We ran DFT (r2SCAN) on migration of the Fe interstitial in CTa (Fm-3m) and found that its Bader charge of Fe (in the lowest state) is 0.17 e, its magnetic moment of Fe (in the lowest state) is 0 μB, its relaxation volume (in the lowest state) is 15.5 Å³, its shortest Fe-C distance (in the lowest state) is 1.93 Å and its shortest Fe-Ta distance (in the lowest state) is 2.26 Å.
We ran rev-vdW-DF2 on the reaction Co(Me-amd)2* → Co(Me-amd)* + Me-amd* on Co(0001) (Me-amd: N,N'-dimethylacetamidinate) (remark: this method puts whole depositions too far uphill) and found that its reaction energy (each species adsorbed separately) is 0.13 eV.
When the surface step Ru(acac)3* → Ru(CH3C(O)CHC(CH2)O)(acac)2* + H* on a slab of Ru(10-15) carrying 5.9 preadsorbed CO per nm² (1.69 nm² cell, acac: acetylacetonate) is calculated with rev-vdW-DF2 (remark: this method missed its lab check on clean surfaces' barriers), the activation barrier from the adsorbed reactant is 0.00 eV and the energy of the transition state less that on the clean surface, both relative to the gas is 1.01 eV.
When Ta on Al's site in rhombohedral LaAlO3 (R-3c) is calculated with hybrid DFT (HSE06), the zero phonon line (hole capture at charge +1) is 4.66 eV, the relaxation energy (hole capture at charge +1) is 1.06 eV, the mean phonon energy (hole capture at charge +1) is 79 meV, the lower bound on the Huang Rhys factor (hole capture at charge +1) is 13.4, the classical barrier to nonradiative capture (hole capture at charge +1) is 3.06 eV and the emission peak if radiative (hole capture at charge +1) is 3.60 eV.
We ran LAK on r2SCAN geometries on an In atom (neighbours O at 2.06, 2.18 and 2.18 Å; H at 1.71 Å; nearest metal In at 3.39 Å; 1.71 Å from the defect) at interstitial H (charge -1; as H on metal; nearest metals In at 1.7 Å, In at 2.5 Å, In at 3.1 Å, In at 3.3 Å and In at 3.4 Å) in a-InZnO (In:Zn = 5:1) (remark: such values missed their lab check, which had only other elements; a learned potential made the glass; usually not the lowest form at this charge; includes a lasting rearrangement of the glass) and found that its quadrupole coupling C_Q of ¹¹⁵In is -470 MHz and its field-gradient asymmetry η is 0.08.
When P in place of an interfacial Ru atom in the RuAl(110)/Ti(0001) coincidence cell (area per solute 1.26 nm², surface cell ratio 10:18, relative rotation 5.3°, residual Ti strain -2.2% / -4.2%) is calculated with DFT (PBEsol) (remark: the same calculation in r2SCAN missed its lab check; an idealized interface, with no sites tried inside the Ti; the conductor would break within itself first), the Rice-Wang change in the work of separation per solute atom (negative if embrittling) (solute on the Ti fracture surface) is -2.00 eV.
When the Al–Na complex (Al_Si–Na_i) in alpha-quartz O2Si (minimum-energy configuration at every charge state) is calculated with hybrid DFT (HSE06) (remark: not checked against measurements), the relaxation volume (charge 0) is 25.9 Å³, the slope of the formation energy with tensile biaxial strain in the (001) plane (charge 0) is -122 meV/%, the slope of the formation energy with tensile strain under uniaxial stress along [100] (charge 0, minimum over orientations) is -81 meV/% and the slope of the formation energy with tensile strain under uniaxial stress along [100] (charge 0, maximum over orientations) is -46 meV/%.
We ran r2SCAN ΔSCF on r2SCAN+rVV10 geometries on a Cl atom (bonded to 3 F, and to O of the surface) of intact adsorbed ClF3 on bare (-111) surface of monoclinic ZrO2 (adsorption density 0.75 nm⁻²) (remark: its lab check passed, but had no case like this; at best metastable, as a reacted form is lower; less sure, as electrons probably drifted into a level that the hole pulls down) and found that its core-level Cl 2p3/2 binding energy (from the vacuum level of the adsorbate-free surface, calibrated to one measured line) is 208.24 eV.
When a metal with a share of the trapped electrons at an O vacancy holding one H (charge -1; with two electrons trapped on metals) in a-InGaO (In:Ga = 2:1) is calculated with HSE06 on r2SCAN geometries (remark: such values missed their lab check, which had only other elements; a learned potential made the glass; most sites may ionize in a larger cell; some sites aren't minima in HSE06; some sites include a lasting rearrangement of the glass; most sites are probably less stable than at charge +1), the size of the quadrupole coupling C_Q of ¹¹⁵In (mean over the 13 sites where it's bonded to 4 O) is 240 MHz and the size of the quadrupole coupling C_Q of ¹¹⁵In (mean over the 4 sites where it's bonded to 5 O) is 289 MHz.
We ran ωB97M-V/C-PCM//B3LYP-D4 on Si nitride Si-N bond cleavage by H2PO4⁻ (Si(NHSiH3)(NH2)2-NHSiH3 cluster, aqueous phase) (3 extra explicit H2O, [etchant] = 1 M, associative pathway) (remark: this method missed its lab check) and found that its Gibbs energy of the reactant complex relative to the separated reactants (25 °C) is 18.2 kJ/mol, its Gibbs energy of the first transition state relative to the separated reactants (Si-O forms, 25 °C) is 48.4 kJ/mol, its Gibbs energy of the first intermediate relative to the separated reactants (adduct, 25 °C) is -5.7 kJ/mol, its Gibbs energy of the second transition state relative to the separated reactants (H transfer, 25 °C) is 19.9 kJ/mol, its Gibbs energy of the second intermediate relative to the separated reactants (adduct, 25 °C) is 20.8 kJ/mol and its Gibbs energy of the third intermediate relative to the separated reactants (adduct, 25 °C) is 18.5 kJ/mol.
When Ir substituting for Mo (Ir_Mo) in 2H-MoTe2 is calculated with r2SCAN+rVV10 with HSE06 band edges, the zero phonon line (electron capture at charge +1) is 0.62 eV, the relaxation energy (electron capture at charge +1) is 0.08 eV and the emission width at 300 K (electron capture at charge +1) is 0.15 eV.
We ran r2SCAN ΔSCF on r2SCAN+rVV10 geometries on an O atom (in C3H9O3Ti; bonded to C and Ti, and to Ti of the surface) of the adsorbed product of the step O-H* + Ti(OMe)4 → O-Ti(OMe)3* + MeOH on OH-terminated anatase TiO2(001) (4.7 terminal OH nm⁻²) (adsorption density 0.78 nm⁻²) (remark: not checked against measurements; the real surface's full reconstruction is left out; the product may have lower forms) and found that its core-level O 1s binding-energy shift (relative to O bonded to C and Ti in gaseous Ti(OMe)4) is 0.31 eV, its initial-state part of the O 1s shift (relative to O bonded to C and Ti in gaseous Ti(OMe)4) is 1.71 eV and its final-state (screening) part of the O 1s shift (relative to O bonded to C and Ti in gaseous Ti(OMe)4) is -1.40 eV.
We ran DFT (r2SCAN) on a Zn atom (with a share of the trapped electrons; neighbours O at 1.93, 2.00 and 2.08 Å; nearest metal In at 2.52 Å; 1.8 Å from the defect) at an O vacancy with one H 2.7 Å away (charge -1; as H on metal; the missing O was bonded to 1 In, 1 Ga and 1 Zn; the metals nearest to the vacant site are Zn at 1.8 Å, In at 1.8 Å, In at 2.8 Å, In at 2.9 Å and Ga at 3.1 Å) in a-InGaZnO (In:Ga:Zn = 4:2:3) (remark: a learned potential made the glass; metals trap two of the electrons, and in HSE06 such forms are almost never as stable as charge +1) and found that its gain of s electrons in the atom's sphere (relative to the same atom without the defect) is 0.05.
When the etch step (*Ge)SiF3 + HF(g) + H2O(g) → *GeH + H2O(g) + SiF4(g) (HF breaking the last Si-Ge back bond, with H2O as the proton's relay; once the site has reacted with 2 HF) on Si0.5Ge0.5(100)-(2×1) surface, each dimer atom capped by one H (Si site with initial d(Si–F) = 1.58, 1.59, 1.59 Å and d(Si–Ge) = 2.37 Å, 1.22 nm² supercell) is calculated with rev-vdW-DF2//r2SCAN+rVV10 (remark: not checked against measurements; one random arrangement of the alloy), the co-adsorption energy of both molecules before reaction (negative if bound) is -0.76 eV, the reaction energy (from the separated reactants to the separated products) is -1.20 eV, the reaction energy (from the separated reactants to the adsorbed products, before desorption) is -1.65 eV and the desorption energy of both gaseous products is 0.44 eV.
We ran DFT (PBEsol) on the band of the umbrella of CH3 bonded to Si (3 modes per cell) at the reacting site after the step SiMe3(NMe2) → SiMe3* + NMe2* on clean Cu(110) (A_cell = 1.1 nm²) (remark: not checked against measurements; the product may have lower forms) and found that its infrared intensity (per cell, field normal to the surface) is 1.1 km/mol.
When the reaction AlH2(CH3)* → AlH(CH3)* + H* on Al/Ru-terminated RuAl(110) is calculated with harmonic transition-state theory on RPBE//rev-vdW-DF2 (remark: a bond is so stretched that an adsorbate may be little more than its pieces), the log10 of the forward rate constant in s⁻¹ (200 °C) is 12.1, the log10 of the forward rate constant in s⁻¹ (300 °C) is 12.2 and the log10 of the forward rate constant in s⁻¹ (400 °C) is 12.3.
When a Zn atom (bonded to 4 O; 2.77 Å from the defect) at an O vacancy holding one H (charge +1; as H on metal; the missing O was bonded to 3 In and 1 Zn; nearest metals In at 2.0 Å, In at 2.1 Å, Zn at 2.5 Å, In at 2.6 Å and Zn at 3.2 Å) in a-InGaZnO (In:Ga:Zn = 2:1:3) is calculated with HSE06 on r2SCAN geometries (remark: such values missed their lab check; a learned potential made the glass; the sign means little, as η is near 1), the quadrupole coupling C_Q of ⁶⁷Zn is 20.8 MHz.
We ran TASK on O interstitial near the m-HfO2(001)/a-SiO2 interface (in monoclinic HfO2, 0.1 Å from interface 1, bonded to 1 O in the +2 charge state and to 2 Si in the -2 charge state) (remark: one site in one model; a metastable level in HSE06; includes a wider rearrangement of the stack; the defect moves or rebonds away from this site; not converged with the cell's size; its depth differs with its charge; the same calculation in HSE06 missed its lab check) and found that its transition level above valence band of monoclinic HfO2 (+2/+1) is 2.83 eV, its transition level above valence band of monoclinic HfO2 (+1/0) is 1.12 eV and its transition level above valence band of monoclinic HfO2 (0/-1) is 0.39 eV.
We ran LC-ωPBE-D3(BJ)/SMD//B3LYP-D4 on the combined attack of HF(aq) and H3O⁺(aq) that cleaves the Si–N bond in silicon nitride modeled as the cluster Si(NH2)(OH)2-NHSiH3 (with 3 extra water molecules treated explicitly, 1 mol L⁻¹ preassembled etchant, via an associative pathway) (remark: this method missed its lab check; no saddle was found, so a constrained structure stands in for it) and found that its Gibbs energy of the third transition state relative to the separated reactants (Si-N breaks, 25 °C) is -43.9 kJ/mol.
When one H2 molecule in MgAl2O4 in the amorphous state (min.-energy site, 1 cell, d(center–nearest atom) = 2.65 Å in pristine glass, min. contact d(H···O) = 2.46 Å) is calculated with rev-vdW-DF2 on r2SCAN+rVV10 geometries (remark: not checked against measurements; a learned potential made the glass), the solution energy (from the free gas, negative if bound) is 0.01 eV.
When bond cleavage in adsorbed CH3CCH3 yielding CH3CCH2* + H* on the Mo/Si termination of tetragonal MoSi2(110) is calculated with rev-vdW-DF2 (remark: this method missed its lab check), the activation barrier from the adsorbed reactant is 0.65 eV.
When Sn substituting for P (Sn_P) in Al3GaP4 (P-43m) (ordered alloy, chemical potentials referenced to the elemental phases) is calculated with r2SCAN with HSE06 band edges (remark: not checked against measurements), the formation energy with Fermi level in mid gap is 3.27 eV and the most stable charge with Fermi level in mid gap is -1 e.
When Ti–N bond cleavage in Ti(OH)3-NHTi(OH)3 (a cluster model of an oxidized titanium nitride surface) by OH⁻ in aqueous solution (explicit solvation by 3 extra waters, 1 molar etchant, hydrolytic mechanism) is calculated with ωB97M-V/C-PCM//B3LYP-D4 (remark: this method missed its lab check; includes the metal's uptake of water; the metal may hold too few waters; forms with a further bridge, which can be much lower, were left out), the Gibbs energy of the reactant complex relative to the separated reactants (25 °C) is -82.8 kJ/mol and the Gibbs energy of the product complex relative to the separated reactants (25 °C) is -131.6 kJ/mol.
When an O atom (bonded to 4 In; 3.25 Å from the defect) at interstitial H (charge -1; as H on metal; nearest metals Zn at 1.7 Å, In at 1.8 Å, In at 2.8 Å, In at 2.8 Å and Ga at 3.4 Å) in a-InGaZnO (In:Ga:Zn = 3:1:2) is calculated with HSE06 on r2SCAN geometries (remark: such values missed their lab check; a learned potential made the glass; usually not the lowest form at this charge), the quadrupole coupling C_Q of ¹⁷O is 1.52 MHz.
We ran r2SCAN+rVV10//rev-vdW-DF2 on the elementary step cyclo[C(CHO)CHCHCHCH]* + O* -> cyclo[C(CO)CHCHCHCH]* + OH* on the Ir(100) surface (remark: not checked against measurements) and found that its reaction energy (each species adsorbed separately) is -0.21 eV.
When an ordered monolayer of the phosphonic acid C8H19O3P (R-PO(OH)2 → RPO3H* + H*, R = octyl, H* on a surface anion) on bare hex-La2O3(0001) (molecules packed at 4.99 per nm², 2 to a cell) is calculated with BEEF-vdW on rev-vdW-DF2 geometries (remark: not checked against measurements; protons moved, so the layer isn't quite the equation's product; includes a rearrangement of the surface), the reaction energy per molecule (from the uncoated surface and the gas, negative if favourable) is -2.17 eV.
When RhCl adsorbed on the Si-terminated (011) surface of MnP-type RhSi (axes b < a < c) with 7.6 Cl per nm² adsorbed beforehand (lateral cell area: 1.58 nm²) is calculated with optB88-vdW//rev-vdW-DF2 (remark: the same calculation in rev-vdW-DF2 missed its lab check on clean surfaces; the surface itself rearranges; the layer rearranges into a higher form than its reference, and a lower one may exist; an adsorbed state may be short-lived), the change in adsorption energy from the clean surface (positive if weaker) is 0.95 eV.
When Ge-Sn bond oxidation in an aqueous medium with H2O2 as the oxidizing agent (GeSn represented by a GeF3-SnH3 cluster) (1 M etchant, +3 explicit H2O, multi-step oxidation) is calculated with r2SCAN-D4/SMD//B3LYP-D4 (remark: this method missed its lab check), the Gibbs energy of the first intermediate relative to the separated reactants (adduct, 25 °C) is 22.5 kJ/mol, the Gibbs energy of the second transition state relative to the separated reactants (Sn-O forms, Ge-Sn breaks and Ge-O breaks, 25 °C) is 71.0 kJ/mol, the Gibbs energy of the second intermediate relative to the separated reactants (with the bond broken and nothing in its place, 25 °C) is 24.8 kJ/mol, the Gibbs energy of the third transition state relative to the separated reactants (Sn-O forms and Sn-O breaks, 25 °C) is 57.5 kJ/mol and the Gibbs energy of the third intermediate relative to the separated reactants (with the bond broken and nothing in its place, 25 °C) is 35.2 kJ/mol.
When a surface Hf atom (bonded to 4 O and 2 F, and to Cl of the adsorbate; 3.2 Å below the adsorbate-free surface's top heavy atom) beside intact adsorbed HfCl4 on amorphous HfO2 with 6.7 F per nm² (coverage 0.84 per nm²) is calculated with HSE06 ΔSCF on r2SCAN+rVV10 geometries (remark: its lab check passed, but had no case like this; one small patch, and a learned potential made the glass; the surface is metastable, as it has a lower form; a bond of the surface opens; less sure for a transition metal in a compound), the core-level Hf 4f7/2 binding-energy shift (relative to the substrate's own line) is 0.84 eV.
When dissociation of adsorbed CH3CHCH2N(CH3)CH3 into adsorbed CH3CHCH2 and N(CH3)2 on the (101) surface of θ-CuAl2, Al/Cu-terminated is calculated with harmonic transition-state theory on RPBE//rev-vdW-DF2, the log10 of the forward rate constant in s⁻¹ (200 °C) is 4.7, the log10 of the forward rate constant in s⁻¹ (300 °C) is 6.5, the log10 of the forward rate constant in s⁻¹ (400 °C) is 7.8 and the log10 of the backward rate constant in s⁻¹ (300 °C, per site at unit coverages) is 2.2.
When a Ga atom (bonded to 4 O; 2.59 Å from the defect) at interstitial H (charge -1; as a hydroxyl; nearest metals In at 2.5 Å, In at 2.5 Å, Ga at 2.5 Å, Ga at 2.6 Å and In at 2.6 Å) in a-InGaO (In:Ga = 1:2) is calculated with HSE06 on r2SCAN geometries (remark: such values missed their lab check; a learned potential made the glass; metals trap two of the electrons, and in HSE06 such forms are almost never as stable as charge +1; the sign means little, as η is near 1), the quadrupole coupling C_Q of ⁷¹Ga is -27.6 MHz.
We ran DFT (r2SCAN) on (111) cleavage with P replacing Si atoms at the fracture plane in Si (Fd-3m) (7.8 P atoms/nm² (1 per primitive in-plane cell), charge-neutral supercell, cleaved between atomic layers 2.36 Å apart) and found that its rigid separation energy (at a rigid opening of 0.25 Å) is 0.279 J/m², its rigid separation energy (at a rigid opening of 0.33 Å) is 0.421 J/m², its rigid separation energy (at a rigid opening of 0.45 Å) is 0.629 J/m², its rigid separation energy (at a rigid opening of 0.65 Å) is 0.879 J/m², its rigid separation energy (at a rigid opening of 0.9 Å) is 1.085 J/m² and its rigid separation energy (at a rigid opening of 1.4 Å) is 1.295 J/m².